Computed values

According to rev-vdW-DF2, a bilayer of boron phosphide on MoSSe (Se-Mo-S from the bottom) in AbA Bc stacking (registry given bottom first, anions in caps, strained to a shared lattice constant a) (remark: not checked against measurements; sensitive to the choice of valence shells) has a d_int (distance between the layers' facing atomic planes) of 3.262 Å.
According to r2SCAN+rVV10//rev-vdW-DF2, MoOF4(ads) → MoOF3(ads) + F(ads) on the Mo(321) surface (remark: this method puts whole depositions too far uphill) has a ΔE_rxn (species adsorbed separately) of -1.63 eV.
At the transition-state theory on PBEsol with r2SCAN+rVV10's prefactor level, a single Mn atom adsorbed on Nb(100) (remark: the same calculation in r2SCAN+rVV10 missed its lab check on barriers; functionals disagree on its spin) shows a per-path rate constant for hopping in the lowest-barrier direction at 25 °C of 5e-07 s⁻¹, a per-path rate constant for hopping in the lowest-barrier direction at 100 °C of 0.0030 s⁻¹, a per-path rate constant for hopping in the lowest-barrier direction at 250 °C of 63 s⁻¹ and a per-path rate constant for hopping in the lowest-barrier direction at 400 °C of 16000 s⁻¹.
At the transition-state theory on HSE06-D3(BJ)//r2SCAN+rVV10 level, the reaction ZrCl4 → ZrCl3* + Cl* (dissociative adsorption) on adsorbate-free anatase TiO2(101) (slab area 1.16 nm² per cell) (remark: r2SCAN+rVV10 missed its lab check on barriers; a higher saddle may lie on the way) shows a log10(k/s⁻¹) from the adsorbed state at 100 °C of 0.4, a log10(k/s⁻¹) from the adsorbed state at 200 °C of 3.2, a log10(k/s⁻¹) from the adsorbed state at 300 °C of 5.1 and a log10(k/s⁻¹) from the adsorbed state at 400 °C of 6.4.
At the PBEsol level, a kink in the [1-11]-directed step bounding the (110) terrace of W [Im-3m] (9-fold coordinated W site (neighbors within 3.28 Å) on vicinal (15 10 -3) with 8.8 Å wide terraces and a kink–kink distance of 10.0 Å, no reconstruction) shows an outward displacement from the bulk position normal to the vicinal surface of -0.15 Å, an average bond length change relative to bulk of -2.0 % and an εd − EF (occupied states only) of -2.28 eV.
According to r²SCAN, a Ga atom (neighbours O at 1.84, 1.92, 1.92 and 2.13 Å; H at 1.70 Å; nearest metal Zn at 3.08 Å; 1.69 Å from the defect) at an O vacancy holding one H (charge 0; as H on metal; the missing O was bonded to 1 In, 1 Ga and 1 Zn; nearest metals Ga at 1.7 Å, Zn at 1.9 Å, In at 2.5 Å, In at 3.7 Å and In at 3.9 Å) in amorphous In-Ga-Zn-O (In:Ga:Zn = 2:1:1) (remark: not checked against measurements; a learned potential made the glass; it may ionize in a larger cell; this method's Ga and In couplings were 30 to 70% too small in two measured radicals; the isotropic part lacks core polarization; this form is never the stable one in HSE06) has an a_iso for ⁶⁹Ga of 259 MHz, a ⁶⁹Ga hyperfine tensor principal component with the smallest absolute value of 246 MHz, a principal ⁶⁹Ga hyperfine coupling constant of intermediate magnitude of 247 MHz and a largest-magnitude principal value of the ⁶⁹Ga hyperfine tensor of 283 MHz.
According to rev-vdW-DF2, H transfer to the surface (SiHCl3* → SiCl3* + H*) on the Si-terminated Mo3Si(110) slab with a preadsorbed F layer of 14.8 atoms nm⁻² (cell cross-section 1.35 nm^2) (remark: this method missed its lab check on clean surfaces' barriers; the layer has a lower arrangement that the search missed; the surface itself rearranges; counts from the reactant's rearranged layer; the top may be too high, as its layer is in a higher form than the reactant's; may include a further rebuilding of the surface; the barrier may be too low, as DFT didn't follow the whole path) has an ETS − E(gas-phase reactant) of 1.12 eV.
At the RPBE//rev-vdW-DF2 level, the reaction Ir(hfac)(CO)2* → Ir(hfac)(CO)* + CO* on Ir(111) precovered with 5.6 CO per nm² (1.61 nm² cell, hfac: hexafluoroacetylacetonate) shows an ETS − E(gas-phase reactant) of 2.67 eV and a transition-state energy relative to that on the clean surface, both referenced to the gas phase of 2.51 eV.
At the PBEsol ΔSCF on r2SCAN+rVV10 geometries level, an As atom (bonded to 3 H, and to Hf of the surface) of intact adsorbed AsH3 on fluorinated monoclinic HfO2(001), with 7.6 bridging F per nm² (coverage 0.95 per nm²) (remark: not checked against measurements; one of several forms of this termination; the surface is metastable, as it has a lower form) shows an As 3d5/2 chemical shift referenced to the arsenic atom bonded to 3 H in the free AsH3 molecule of -0.10 eV.
According to r2SCAN+rVV10, the etch step (*Si)2(*SiH)Si• + HBr(g) → (*Si)2(*SiH)SiBr + H(g) (the dangling bond taking Br from HBr) on Si(100)(2×1) with two H atoms per dimer (one on each Si) (supercell cross-section 1.18 nm²) has a Si-Br distance at the transition state (a bond that the reaction forms) of 2.36 Å, a scissile Br–H bond length in the transition structure of 1.90 Å and a TS imaginary frequency (lower bound) of 324 cm^-1.
At the ωB97M-V//ωB97X-D3(BJ) level, the gas-phase dissociation Te(NH2)(OtBu)⁻ → Te(OtBu) + NH2⁻ (remark: not checked against measurements) shows an energy of dissociation at 0 K of 2.37 eV.
According to LAK on r2SCAN geometries, a Ga atom (bonded to 4 O at 1.83 to 1.95 Å) (the 2nd highest in coupling of 3 such) in amorphous In-Ga-Zn-O (In:Ga:Zn = 1:4:1) (defect-free quenched configuration #7) (remark: such values missed their lab check; a learned potential made the glass) has a ⁷¹Ga NMR quadrupolar coupling parameter C_Q of 19.8 MHz.
At the optB86b-vdW on r2SCAN geometries level, Ti migration by the vacancy mechanism in RhSi [Pnma] (on Rh's site, paired with a vacancy of Rh, axes b < a < c) (remark: not checked against measurements; an upper bound; activation energies built on it missed their lab check) shows an activation energy for migration in the [010] direction of 2.95 eV, an upper estimate of the hopping barrier for two-dimensional migration within the (001) plane of 2.95 eV, an upper bound on the 3D migration barrier of 3.08 eV and a highest saddle-point energy for solute jumps, relative to the most stable solute–vacancy pair of 3.07 eV.
According to HISS, Ti on Si's site next to interstitial H in 4H-SiC [P63mc] (on the quasi-cubic site of Si, net spin 1 μB at charge 0 and 0 μB at charge -1, in a metastable form at charge 0) (remark: one charge is never the lowest (negative U)) has a ΔQ (0/-1) of 4.48 amu^½ Å and a ΔR_max between charge states 0 and -1 of 1.57 Å.
According to r²SCAN, an O atom (bonded to 1 In, 1 Ga and 1 Zn; 3.49 Å from the defect) at interstitial H (charge -1; as a hydroxyl; nearest metals Zn at 2.5 Å, Zn at 2.6 Å, Ga at 2.7 Å, In at 2.9 Å and Zn at 3.0 Å) in amorphous In-Ga-Zn-O (In:Ga:Zn = 1:1:2) (remark: such values missed their lab check; a learned potential made the glass; metals trap two of the electrons, and in HSE06 such forms are almost never as stable as charge +1; includes a lasting rearrangement of the glass) has an oxygen-17 quadrupolar coupling C_Q of 4.79 MHz and a quadrupole asymmetry parameter η of 0.54.
According to binary-encounter-Bethe (BEB) theory on G0W0 levels//ωB97X-D3(BJ), gaseous InO2 (name: indium dioxide) (remark: not checked against measurements) has a 10 eV total electron ionisation (EI) cross-section of 0.00592 Å², a 12 eV total electron ionisation (EI) cross-section of 0.397 Å², a 15 eV total electron ionisation (EI) cross-section of 1.25 Å², a 20 eV total electron ionisation (EI) cross-section of 2.72 Å², a 30 eV total electron ionisation (EI) cross-section of 4.72 Å² and a 50 eV total electron ionisation (EI) cross-section of 6.87 Å².
According to r2SCAN+rVV10, a 5-atom Pt nanocluster on β-Si3N4(10-10) whose surface holds 4.5 NH2 and 4.5 NH per nm² (most stable structure located, not reacted with the substrate) (remark: this method missed its lab check; an atom lies within the surface; may include a change of the surface itself; a lower flat form between the capping groups may have been missed; the flat form isn't level) has a −E_form per atom of the adsorbed cluster, relative to isolated adatoms (positive = stable) of 1.48 eV.
According to HSE06, the O-S pair (O_i–S_O) in α-quartz O2Si (charge -1, spin 1/2, about C1 symmetry, nucleus: Si with 4 O at 1.59 to 1.64 Å, 2.89 Å from the atom with the most spin) (remark: this charge is never the stable one; the isotropic part lacks core polarization) has an isotropic HFCC of ²⁹Si of 12.7 MHz and an anisotropic ²⁹Si hyperfine constant b (A∥ = a + 2b) of -0.35 MHz.
According to r²SCAN, the 11 non-hydroxyl O atoms (those within 4 Å of the defect) at interstitial H (charge -1; as a hydroxyl; nearest metals Zn at 2.5 Å, Ga at 2.5 Å, Zn at 2.6 Å, Zn at 2.7 Å and Zn at 3.0 Å) in amorphous Ga-Zn-O with Ga:Zn = 1:2 (remark: not checked against measurements; a learned potential made the glass; metals trap two of the electrons, and in HSE06 such forms are almost never as stable as charge +1; includes a lasting rearrangement of the glass; without the cell's charged background, about 0.2 eV higher per unit of positive charge) has a mean O 1s ΔBE (initial state, same atoms, defective minus defect-free) of 0.19 eV.
According to r²SCAN, a Mn interstitial in GaP (in the lowest-energy configuration along its migration path) (remark: not checked against measurements) has a relaxation volume for q = +2, EF at the VBM of 16.3 Å³ and a defect relaxation volume in charge state +2 at EF = E_CBM of 10.2 Å³.
At the r²SCAN level, layered hexagonal (held flat) AlN with Zn on 16.7% of the cation sites and Zr on 16.7% of the cation sites (clamped to the wurtzite phase's (0001) plane at -1% biaxial strain, one quasi-random Al32Zn8Zr8N48 cell) (remark: not checked against measurements) shows a total energy relative to the wurtzite-structure film of 378.9 meV per formula unit.
At the harmonic transition-state theory on r2SCAN+rVV10//rev-vdW-DF2 level, the reaction Al(Me-amd)(CH3)* → Al(Me-amd)* + CH3* on Al/Cu-terminated θ-CuAl2(101) (Me-amd: N,N'-dimethylacetamidinate) (remark: the same calculation in rev-vdW-DF2 missed its lab check on barriers) shows a log10(k1/s⁻¹), forward step, T = 200 °C of 6.7, a log10(k1/s⁻¹), forward step, T = 300 °C of 7.9, a log10(k1/s⁻¹), forward step, T = 400 °C of 8.7 and a log10 of the backward rate constant in site⁻¹ s⁻¹ at 300 °C and unit coverages of 8.8.
According to r²SCAN, a Zn atom (bonded to 4 O; 2.43 Å from the defect) at interstitial H (charge -1; as a hydroxyl; nearest metals Ga at 2.3 Å, Zn at 2.4 Å, Zn at 2.7 Å, In at 2.8 Å and Ga at 2.8 Å) in amorphous In-Ga-Zn oxide (In:Ga:Zn = 1:3:2) (remark: not checked against measurements; a learned potential made the glass; metals trap two of the electrons, and in HSE06 such forms are almost never as stable as charge +1; includes a lasting rearrangement of the glass; without the cell's charged background, about 0.2 eV higher per unit of positive charge; with the core hole its sign may differ) has a Zn 1s BE shift (initial state only) vs. mean Zn BE of the defect-free film of 0.73 eV and a change in the atom's initial-state Zn 1s binding energy on introducing the defect of 0.71 eV.
According to ωB97X-D3(BJ), the post-reactive complex for MoCl5 + In(CH3)3 → Mo(CH3)Cl4 + In(CH3)2Cl (ligand exchange, gas phase) (in the doublet electronic state) has an In–Cl separation for the bond created by the reaction of 2.53 Å and an In-Cl Mayer bond order (bond formed by the reaction) of 0.46.